DFT results

We ran LAK on NbZrSrLiO6 (F-43m, #216) and found that its E_f is -3.18 eV/atom.
We ran r2SCAN meta-GGA on K2SbNbO6 (Pmm2, #25) and found that its E_f is -2.30 eV/atom.
When CsKNiF6 (F-43m) is calculated with DFT-LDA, the E_f is -2.40 eV/atom.
When Cu2ZnCa3O6 (P2/m, #10) is calculated with SevenNet-0 (machine-learned potential), the E_f is -1.89 eV/atom.
We ran optB88-vdW on NbHf3O8 (P-4m2, #115) (remark: doubtful: it includes the strain energy of another functional's geometry) and found that its E_f is -3.52 eV/atom.
When HfCoCuAl (Pmm2) is calculated with DFT-LDA, the E_f is -0.20 eV/atom.
We ran PBE+D3(BJ) on W2Se3Te (Imm2, #44) and found that its E_f is -0.42 eV/atom.
We ran MACE-MPA-0 (machine-learned potential) on PbHgSTe (P3m1, #156) and found that its E_f is -0.27 eV/atom.
We ran DFT-LDA on CsRbAl2BrCl5 (Imm2) and found that its E_f is -1.68 eV/atom.
When MoHfN2 (P-6m2, #187) is calculated with r2SCAN+rVV10 (remark: doubtful: it includes the strain energy of another functional's geometry), the E_f is -1.17 eV/atom.
We ran r2SCAN meta-GGA on Zr4HfN5 (R-3m, #166) (remark: doubtful: it includes the strain energy of another functional's geometry) and found that its E_f is -1.99 eV/atom.
We ran DFT-LDA on Ta3SiC4 (P-43m, #215) (remark: doubtful: it includes the strain energy of another functional's geometry) and found that its E_f is 0.12 eV/atom.